{"formula": "tetragonal Ag1 Au1 Ge1 Te4 Zn1", "sg": "I-4", "xc": "PET-MAD-S 1.6 (machine-learned potential)", "min. optical phonon freq. at Γ (imag. as negative) [1/cm]": 21.35}
{"formula": "CaBi2SnO6", "sg": "R3", "xc": "HSE12", "remark": "doubtful", "reciprocal of the direction-averaged inverse hole effective mass [m₀]": 5.591}
{"formula": "orthorhombic ordered Ba0.25Sr0.5Ca0.25Se", "sg": "Cmmm", "xc": "r²SCAN", "formation energy per atom [eV/atom]": -2.35}
{"formula": "Cd3Hg3S4Se2", "sg": "P3m1", "xc": "MACE-MPA-0 (machine-learned potential)", "incompressibility [GPa]": 45}
{"formula": "orthorhombic C1 Hf2 N1 Ta2", "sg": "Cmmm", "xc": "GGA-PBEsol", "volume per atom [Å^3/atom]": 14.5}
{"formula": "HfTi2GeO8", "sg": "P2/m", "xc": "GGA-PBEsol", "remark": "without LO-TO splitting", "highest phonon wavenumber at q = 0 (without LO–TO splitting) [1/cm]": 805}
{"formula": "monoclinic ordered Mg0.75Zn0.25Se0.25Te0.75", "sg": "Cm", "xc": "GGA-PBEsol", "transverse acoustic velocity v_T in polycrystalline form [km/s]": 1.875, "Debye temperature Θ_D from the average sound velocity [K]": 201.5}
{"formula": "KNbF6", "sg": "Fm-3m", "xc": "AM05", "formation energy per atom [eV/atom]": -3.23}
{"formula": "spinel CdIn2O4", "sg": "Fd-3m", "case": "+1% biaxial strain in the (110) plane", "xc": "r²SCAN", "remark": "without LO-TO splitting", "highest phonon wavenumber at q = 0 (without LO–TO splitting) [1/cm]": 593}
{"formula": "cubic rubidium hexafluorotantalate", "sg": "Fm-3m", "xc": "GGA-PBEsol", "average high-frequency dielectric constant": 1.709, "static refractive index n(0) averaged over directions": 1.307, "linear birefringence (e-ray index minus o-ray index)": 0.000}
{"formula": "cubic Ca4 O3 Te1", "sg": "Pm-3m", "xc": "PBEsol0", "remark": "doubtful: it includes the strain energy of another functional's geometry", "mixing energy relative to CaO and CaTe in the Fm-3m structure [meV per atom]": 740.1}
{"formula": "monoclinic ordered Cd1.5Zn1.5OTe2", "sg": "Cm", "xc": "r²SCAN", "⟨d⟩ from the O site to its 4 NNs [Å]": 2.181}
{"formula": "orthorhombic Pt1 Ti1", "sg": "Cmcm", "xc": "r²SCAN", "remark": "doubtful: it relaxed to a cell whose proportions differ from the given one's by over 8%", "formation energy per atom [eV/atom]": -1.01}
{"formula": "rhombohedral ordered Mg0.25Zn0.75S0.5Te0.5", "sg": "R3m", "xc": "LDA", "formation energy per atom [eV/atom]": -0.66}
{"formula": "orthorhombic C1 Rb1", "sg": "Immm", "xc": "LDA", "theoretical lowest direct band-gap energy E_dir [eV]": 3.091}
{"formula": "monoclinic ordered Ba0.5Sr0.5SbAs", "sg": "Pm", "xc": "TM", "remark": "doubtful: it includes the strain energy of another functional's geometry", "formation energy per atom [eV/atom]": -0.84}